Computed values

NiCl2/Al(C2H5)3 thermal ALD of NiAl (NiCl2 dosed first) on Al-terminated NiAl(100), doses: 10 Pa for 2 s then 100 Pa for 10 s, with 5 s purges by a mean-field microkinetic model on r2SCAN+rVV10//rev-vdW-DF2 (worse than guessing on published processes) (remark: this model missed its lab check; depends on steps whose barriers are unknown; the window may not be saturated; growth may be false or begin too cold, as the functionals may put it too far downhill; growth from the precursor alone may be false) → bottom of the ALD process temperature window, scan of 50–400 °C 100 °C, maximum deposition temperature within the ALD window, scanned from 50 to 400 °C 100 °C
AB-type thermal ALD of Rh on Rh(211) (A = CpRh(CO)2, B = O3), doses: 10 Pa for 2 s then 100 Pa for 10 s, with 5 s purges by a mean-field microkinetic model on optB88-vdW//rev-vdW-DF2 (worse than guessing on published processes) (remark: this model missed its lab check; every site acts as a step edge in the model; the precursor already loosens a ligand as it lands; the model has no sink for the precursor's carbon, so any that stays limits growth; crowding rests on a rough rule; saturation is unsure, as dense layers rebuild the surface) → bottom of the ALD process temperature window, scan of 50–400 °C 175 °C